Simulation summary

compound; symmetry; case; functional; remark; calculated band gap [eV]; measured
trigonal ordered Mg0.5Zn0.5Se; P3m1; at a pressure of 4.5 GPa; hybrid DFT (HSE06); -; 3.04; -
trigonal Zr2CN; P3m1; -; hybrid DFT (HSE06); -; 0.00; -
monoclinic Sc2Ru3Sn; C2/m; -; HISS; -; 0.00; -
orthorhombic Ti3Ta2NbMn3Ru3; Cmm2; -; hybrid DFT (HSE06); -; 0.00; -
monoclinic Cu4ZnAl; C2/m; +1.5% equibiaxial strain in (100); DFT (r2SCAN); doubtful: it relaxed to a cell whose proportions differ from the given one's by over 8%; 0.00; -
Co2AlSi2; P-3m1; +0.75% biaxial strain in the (10-10) plane; hybrid DFT (HSE06); -; 0.00; -
monoclinic Nb5Co; P2/m; -; HISS; -; 0.00; -
GaAlAsSb; R3m; -; hybrid DFT (HSE06); -; 0.48; -
orthorhombic TiTaMoAl; Cmm2; -; TPSS; -; 0.00; -
TiRu2Pt2Al3; P4mm; -; HISS+SOC; -; 0.00; -
rhombohedral Ca2NF; R-3m; -; DD-r2SCANH; -; 4.01; -
orthorhombic BaMgGe; Pnma; -; GAM; doubtful: it relaxed to a cell whose proportions differ from the given one's by over 8%; 0.00; -
NaBaAlH6; F-43m; -; EV93; -; 3.69; -
zinc-blende BeTe; -; +0.75% shear, axes [110] and [001]; PBEsol+SOC; -; 1.55; unstrained BeTe (zinc blende, F-43m): band gap 2.8 eV (300 K, indirect, optical reflection)
rhombohedral In3Te4; R-3m; uniaxial ε_[1-100] = +1.5%, ε_⊥ = 0; HISS+SOC; -; 0.00; -
orthorhombic InAlAsSb; P2221; -; GAM; -; 0.00; -